{"formula": "MgxZn1−xSiN2 (x = 0.625)", "sg": "Pna2_1", "case": "random solid solution", "xc": "DFT-HSE06", "calculated band gap [eV]": 5.19}
{"formula": "Ba2PdO3", "sg": "Immm", "case": "(101) surface plane, terminated by Ba over O", "xc": "DFT-r2SCAN", "surface energy γ [J/m²]": 0.89}